r²SCAN run on TiTa6W5 (space group Immm), (001) surface, 13.6 Å film finished: average nearest-neighbour interatomic distance = 2.738 Å, film thickness measured between the outermost atomic centers = 11.38 Å, minimum interatomic distance = 2.682 Å
r²SCAN run on monoclinic ZnLa2Si (space group No. 11), neutral interstitial C (C_i), 32-atom cell, from the pure elements finished: formation enthalpy = 0.42 eV
r²SCAN run on hexagonal Cu6Y2Ca (space group No. 191), (10-10) surface, 12.5 Å film finished: surface formation energy = 1.39 J/m²
GGA-PBEsol run on tetragonal Al2PSb (space group No. 122), (110) surface, 10.3 Å film finished: ionization energy = 5.27 eV